Calculated properties

We ran ωB97M-V//ωB97X-D3(BJ) on TiOI⁻ formation by electron attachment to gas-phase TiOI<sub>2</sub> with loss of a neutral iodine atom (remark: not checked against measurements; unsure, as CCSD(T) disagrees) and found that its thermochemical threshold energy at 0 K is 1.19 eV.
We ran harmonic transition-state theory on rev-vdW-DF2 on the reaction Ru(tmm)(CO)2* → Ru(tmm)(CO)* + CO* on Ru(10-15) (tmm: trimethylenemethane) (remark: this method missed its lab check on barriers) and found that its log10 of the forward rate constant in s⁻¹ (200 °C) is 11.4, its log10 of the forward rate constant in s⁻¹ (300 °C) is 11.8, its log10 of the forward rate constant in s⁻¹ (400 °C) is 12.0 and its log10 of the backward rate constant in s⁻¹ (300 °C, per site at unit coverages) is 9.2.
When a neutral missing Al atom in platinum dialuminide (PtAl<sub>2</sub>) [Fm-3m] (Al chemical potential set to that of the pure element) is calculated with r2SCAN+rVV10 on rescaled r2SCAN geometries (remark: not checked against measurements), the formation energy is 2.49 eV.
When the gas-phase dissociative electron attachment e⁻ + GaMe2(hfac) → GaMe2 + hfac⁻ (hfac: hexafluoroacetylacetonato) is calculated with B2GP-PLYP-D3(BJ)//ωB97X-D3(BJ) (remark: not checked against measurements), the thermochemical threshold energy at 0 K is 0.97 eV.